DFT results

Q: What does TM give for cubic PtMg7 intermetallic [Fm-3m] (remark: doubtful: it includes the strain energy of another functional's geometry)?
A: The ΔHf is -0.12 eV atom⁻¹.

Q: What does HSE06 give for trigonal AuMgBi intermetallic [P3m1] (remark: doubtful: it includes the strain energy of another functional's geometry)?
A: The ΔHf is -0.17 eV atom⁻¹.

Q: What does MACE-MPA-0 (machine-learned potential) give for Mg2ScIn3 [Cmmm]?
A: The ΔHf is -0.25 eV atom⁻¹.

Task: estimate the HSE06 result for LiLaTi2O6 [R3].
Answer: ΔHf -3.22 eV atom⁻¹

Task: estimate the PBEsol result for orthorhombic ordered Co2Si0.5Ge0.5 [Pmn2_1].
Answer: ΔHf -0.37 eV atom⁻¹

Task: estimate the optB88-vdW result for trigonal BiAs5Se6Te3 [P3m1] (remark: doubtful: it includes the strain energy of another functional's geometry).
Answer: ΔHf -0.03 eV atom⁻¹

Task: estimate the r²SCAN result for Ag2Cu4Al [Imm2].
Answer: ΔHf 0.02 eV atom⁻¹

Q: What does SevenNet-0 (machine-learned potential) give for NbMn8Fe3 [P3m1]?
A: The ΔHf is 0.04 eV atom⁻¹.

Q: What does LDA give for orthorhombic MnCoNi6 intermetallic [Pmm2] (remark: doubtful: it includes the strain energy of another functional's geometry)?
A: The ΔHf is 0.01 eV atom⁻¹.

Task: estimate the optB88-vdW result for orthorhombic In2Al3N4Sb [Imm2].
Answer: ΔHf -0.62 eV atom⁻¹

Q: What does r2SCAN+rVV10 give for cubic cesium indium chromium chloride Cs2InCrCl6 [Fm-3m] (remark: not the ground state; doubtful: it includes the strain energy of another functional's geometry)?
A: The ΔHf is -1.81 eV atom⁻¹.

Task: estimate the BEEF-vdW result for trigonal lanthanum yttrium aluminum oxide La3Y2AlO9 [P3m1] (remark: doubtful: it includes the strain energy of another functional's geometry).
Answer: ΔHf -3.24 eV atom⁻¹

Task: estimate the r²SCAN result for trigonal Ga3Al3P4Sb2 [P3m1].
Answer: ΔHf -0.40 eV atom⁻¹

Task: estimate the HSE06+D3(BJ) result for trigonal platinum tin tantalum sulfide PtSn2Ta2S10 [P-3m1] (remark: doubtful: it includes the strain energy of another functional's geometry).
Answer: ΔHf -0.77 eV atom⁻¹

Q: What does PBEsol give for orthorhombic RuCo2PtRh2Al6 [Pmm2]?
A: The ΔHf is -0.85 eV atom⁻¹.

Task: estimate the PBEsol result for monoclinic cobalt hafnium silicide Co2Hf3Si4 [C2/m].
Answer: ΔHf -0.83 eV atom⁻¹

Task: estimate the SCAN result for Cs3PSeS2 [Cc] (remark: doubtful: it includes the strain energy of another functional's geometry).
Answer: ΔHf -1.11 eV atom⁻¹

Task: estimate the r²SCAN result for rhombohedral yttrium gallium aluminum phosphide Y3GaAl3P7 [R3m].
Answer: ΔHf -0.83 eV atom⁻¹

Task: estimate the r2SCAN+D3(BJ) result for trigonal SnPt4S3Se7 [P3m1].
Answer: ΔHf -0.44 eV atom⁻¹

Q: What does PBEsol give for double perovskite Sr2AlTaO6 [Fm-3m]?
A: The ΔHf is -3.20 eV atom⁻¹.

Q: What does PET-MAD-S 1.6 (machine-learned potential) give for HfZrN2 [P-6m2] (started as P3m1)?
A: The ΔHf is -1.95 eV atom⁻¹.

Q: What does WC give for rhombohedral cadmium tin zinc selenide Cd3SnZnSe5 [R3m] (remark: doubtful: it includes the strain energy of another functional's geometry)?
A: The ΔHf is -0.49 eV atom⁻¹.

Task: estimate the GAM result for tetragonal CsAgBr2I [I4/mmm].
Answer: ΔHf -0.92 eV atom⁻¹

Task: estimate the r²SCAN result for monoclinic Ir2As5O12 [C2/m] (remark: doubtful: it includes the strain energy of another functional's geometry).
Answer: ΔHf -0.85 eV atom⁻¹